| crystal | case | theory | remark | IE of occupied level 20, numbered from the top with degenerate levels merged [eV] | IE of occupied level 21, numbered from the top with degenerate levels merged [eV] | IE of occupied level 22, numbered from the top with degenerate levels merged [eV] | IE of occupied level 23, numbered from the top with degenerate levels merged [eV] | IE of occupied level 24, numbered from the top with degenerate levels merged [eV] |
|---|---|---|---|---|---|---|---|---|
| gaseous InPhCl2 | name: dichloro(phenyl)indium | G0W0@ωB97X-D3(BJ)//ωB97X-D3(BJ) | not checked against measurements | 25.4 | 25.5 | 25.8 | 25.8 | 26.8 |